First-principles data

crystal  symmetry  method  result
Mg3TiTa3N8 (magnesium titanium tantalum nitride)  R-3m, No. 166  r2SCAN  calculated electronic band gap 0.00 eV
FrSmZnSe3  Cmcm  r2SCAN+rVV10  conduction-band effective mass 0.48 mₑ
CsCO  I4/mmm, No. 139  r2SCAN  ΔEf -0.94 eV per atom
Sc3NiRu2In3 intermetallic  P-62m, No. 189  r2SCAN  imaginary part of the interband dielectric function at 3 eV 15; imaginary part of the interband dielectric function at 5 eV 7.3